DFT results

O₆PtSr₂Te (I4/m, No. 87), under biaxial strain of +1.5% in the (100) plane, other dimensions fixed | DFT (PBE) | average in-plane stress (tensile positive): 4.523 GPa
O₄TiW (P4̄2₁m, No. 113), (001)-plane biaxial strain: +4.5% | DFT (PBEsol) | average in-plane stress (tensile positive): 16.76 GPa